the monoclinic Bi3PS3 (010) surface (No. 11) (d_slab = 4.1 Å) was studied in LDA, where its calculated lowest direct band-gap energy E_dir equals 0.963 eV.
A nanosheet of monoclinic Hf2TiS2Se4 (No. 12) (2-layer slab) was studied in r2SCAN+D3(BJ), where its calculated lowest direct band-gap energy E_dir equals 0.454 eV.
Within HSE06, the orthorhombic potassium difluorodioxoiodate (100) surface (No. 29) (d_slab = 8.3 Å) is found to have a calculated lowest direct band-gap energy E_dir of 5.748 eV.
the orthorhombic LuGaO3 (001) surface (d_slab = 10.3 Å) was studied in HSE06, where its calculated lowest direct band-gap energy E_dir equals 4.248 eV.
triclinic CaSb2F12 (No. 2) was studied in HSE06+D3, where its calculated lowest direct band-gap energy E_dir equals 7.399 eV.
Within HSE06, the monoclinic tin niobate (001) surface (No. 15) (d_slab = 11.1 Å) is found to have a calculated lowest direct band-gap energy E_dir of 3.255 eV.
Within GLLB-SC, trigonal HfZr2S6 (No. 162) is found to have a calculated lowest direct band-gap energy E_dir of 2.695 eV.
A nanosheet of monoclinic Sn2S3Se (No. 12) (2-layer slab) was studied in HSE06+D3, where its calculated lowest direct band-gap energy E_dir equals 1.989 eV.
Within HSEsol, a nanosheet of monoclinic CaCdI4 (No. 12) (2-layer slab) is found to have a calculated lowest direct band-gap energy E_dir of 3.466 eV and a hole effective mass (harmonic mean over directions) of 0.990 mₑ.
Within PBEsol, the (10-10) surface of Cd5ZnSe6 (P31m) (6.4 Å film) is found to have a calculated lowest direct band-gap energy E_dir of 1.746 eV.
the monoclinic ZrSnS4 (100) surface (No. 4) (d_slab = 12.5 Å) was studied in HSE12, where its calculated lowest direct band-gap energy E_dir equals 1.731 eV.
the orthorhombic BaMgSi (010) surface (No. 62) (d_slab = 7.1 Å) was studied in HSE06, where its calculated lowest direct band-gap energy E_dir equals 0.176 eV.